C₁₆H₃₀N₂NiO₁₀ in P1̄
functional: r2SCAN+rVV10
volume per atom: 8.0 A^3/atom

GaIr₃Zr₂ in P6₃/mmc
functional: r2SCAN
ωp: 3.45 eV
√⟨v_F²⟩: 3.40 ×10⁵ m/s
λ × ρ0: 15.2 ×10⁻¹⁶ Ω m²
lowest plasma frequency ωp: 3.20 eV
ωp,max: 3.90 eV
resistivity–mean free path product along the best axis: 12.5 ×10⁻¹⁶ Ω m²

NpPb₂Rb₃Te₆ in C2/m
functional: r2SCAN+rVV10
mean Bader basin volume V_Bader of Rb: 30.3 Å3
mean Bader basin volume V_Bader of Pb: 27.5 Å3
mean Bader basin volume V_Bader of Np: 22.4 Å3
mean Bader basin volume V_Bader of Te: 49.1 Å3

MnPd4Pt in P2/m
functional: r2SCAN
C44: 55.8 GPa
C55: 50.2 GPa
C66: 68.6 GPa
C15: -22.2 GPa
C25: 20.5 GPa
C35: -5.1 GPa

Bi₅Pd₂Sr₄ in P2/m
functional: r2SCAN+rVV10
Vzz(Pd): 8.88 ×10²¹ V/m²
EFG asymmetry parameter η at the Pd site: 0.20
size of the Pd NMR quadrupolar coupling CQ: 142 MHz
highest NQR transition frequency for Pd: 42.2 MHz

AlGeLa₂ in P2₁/m
functional: r2SCAN
occupation n_4s per Ge atom: 1.3
DOS-weighted average of E − EF over occupied Ge 4s states: -8.35 eV
occupation n_4p per Ge atom: 2.9
DOS-weighted average of E − EF over occupied Ge 4p states: -2.15 eV

Ge₂MgPt₂Y in P3̄m1
functional: r2SCAN
Y 4d partial density of states at the Fermi level per eV per Y atom: 0.61
Pt 5d partial density of states at the Fermi level per eV per Pt atom: 0.25
Ge 4s partial density of states at the Fermi level per eV per Ge atom: 0.025
Ge 4p partial density of states at the Fermi level per eV per Ge atom: 0.44

LaMgZn2 in P63/mmc
functional: r2SCAN
electronic DOS at the Fermi energy: 0.37 per eV per atom